DFT results

r2SCAN predicts that AgAl3 (R-3m) has a unscreened plasma energy of free electrons of 9.39 eV, a least unscreened plasma energy over polarisations of 9.27 eV, a lowest plasmon of 14.79 eV, a plasmonic quality −ε1/ε2 at 633 nm of 1.2, a sunlight absorbed by an opaque piece of 16 % and a daylight through a 10 nm film of 11 %.
r2SCAN gives intermetallic Mg4ZnIn4 (I4/mmm) a mean Bader charge (Mg) of 1.38 e, a mean Bader charge (Zn) of -1.05 e and a mean Bader charge (In) of -1.12 e.
r2SCAN predicts that intermetallic YCuZnGa2 (I-4m2) has a states at the Fermi level of 0.32 per eV per atom.
r2SCAN predicts that BaZrSi2O7 (P21/c) has an electron mass (along c) of 4.7 m_e, an electron mass (along b) of 6.1 m_e and an electron mass (normal to the bc plane) of 32 m_e.
r2SCAN+rVV10 gives lanthanum yttrium selenide (La6YSe8) (Fm-3m) a shear modulus of 34.0 GPa, a Young's modulus of 86.8 GPa, a Poisson ratio of 0.28, a density of 5.85 g/cm³, a hydrostatic bulk modulus of 65.2 GPa and a universal anisotropy index of 2.1.
r2SCAN gives intermetallic ScPt2In (P4/mmm) a volume of 17.6 Å³/atom.
r2SCAN gives calcium copper arsenide (Ca2Cu3As4) (Ibam) a formation energy of -0.65 eV/atom.
r2SCAN predicts that barium scandium aluminum oxide (Ba6Sc2Al4O15) (P2/c) has an electrons per atom (filled shells, O 2p) of 5.3 and a band centre from the valence band top (filled shells, O 2p) of -1.61 eV.
r2SCAN gives nickel platinum antimonide (Ni9Pt2Sb) (P4/mmm) a net magnetic moment of 0.48 μB/atom.
r2SCAN gives TbLuCu2O2Se2 (P4mm) an electron mass (in the ab plane) of 0.22 m_e and an electron mass (along c) of 0.39 m_e.
r2SCAN predicts that intermetallic LaRuIn5 (P4/mmm) has an electrons per atom (filled shells, In 5s) of 1.1, a band centre from the Fermi level (filled shells, In 5s) of -5.45 eV, an electrons per atom (filled shells, In 5p) of 1.8 and a band centre from the Fermi level (filled shells, In 5p) of -2.80 eV.
r2SCAN gives Sr2AgAu6Si (C2/m) a mean interband ε2 from 800 to 2500 nm of 40.
r2SCAN gives intermetallic CrIr2 (Pnma) a states at Fermi level with spin-orbit coupling of 0.45 per eV per atom and a cohesive energy with spin-orbit coupling of 5.60 eV/atom.
r2SCAN predicts that KHC4O4Cl2 (P1) has a mean Bader charge (K) of 0.90 e, a mean Bader charge (H) of 0.67 e, a mean Bader charge (C) of 0.96 e, a mean Bader charge (O) of -1.26 e and a mean Bader charge (Cl) of -0.19 e.
r2SCAN+U+rVV10 predicts that Cs3Mn2Br8 (R-3m) has a magnetisation of 0.22 T and a spin polarisation at Fermi level of 100 %.
r2SCAN gives rubidium thallium aluminum fluoride (RbTl2AlF6) (R-3m) a formation energy of -2.96 eV/atom.